Calculated properties

Q: What does PET-OMat-S (machine-learned potential) give for a Cl_Br center in InBr in Cmcm (on 1 of 12 sublattice sites) (remark: doubtful: it includes the strain energy of another functional's geometry)?
A: The substitutional energy is -0.3 eV.

Task: estimate the rev-vdW-DF2 result for AlSe in C2/m.
Answer: direction-averaged hole mass mh (harmonic mean) 0.406 m₀

Task: estimate the PBE result for NbMoCN in P6₃mc (remark: without LO-TO splitting).
Answer: ω_max(Γ) 664 cm^-1

Q: What does r2SCAN give for HfWZr₄Ti₂N₈ in I4/mmm?
A: The average DOS within approximately ±0.4 eV of the Fermi level is 0.392 states/eV per atom.